1. In1 N4 Ti3 (space group Pm-3m): GFN1-xTB (tight binding) polycrystalline shear modulus in the Voigt-Reuss-Hill approximation 137.6 GPa, VRH-averaged elastic modulus E 344.8 GPa, second-order elastic constant C11 468.4 GPa, second-order elastic constant C12 114.5 GPa, second-order elastic constant C44 116.2 GPa
2. Ca1 Cd1 F1 P1 (space group P4/nmm): WC lowest zone-center optical phonon frequency (negative if imaginary) 66.22 1/cm
3. Ge2 Ir1 Ni1 (space group Pmn2_1): GGA-PBEsol electronic DOS in a window of about ±0.2 eV centered on the Fermi energy 0.185 states/eV per atom
4. Ag1 Te1 (space group F-43m): GGA-PBE electronic DOS in a window of about ±0.2 eV centered on the Fermi energy 0.895 states/eV per atom, Fermi velocity averaged over the Fermi surface 5.431 10⁵ m/s, total energy with respect to the Pnma structure 109.9 meV atom⁻¹